DFT results

Li4AgI5 [I-4]; DFT-HSE06; computed least direct gap 4.61 eV
BaZrTeO6 [P312]; DFT-HSE06; computed least direct gap 4.41 eV
TcAgSr2O6 [P2_1/c]; DFT-HSE06; computed least direct gap 1.36 eV; computed band gap with spin-orbit coupling 1.33 eV
ZnCuAgSiS4 [P2_1/c]; DFT-HSE06; computed least direct gap 2.91 eV; computed band gap with spin-orbit coupling 2.90 eV; density 4.09 g/cm³; energy above competing phases 28 meV/atom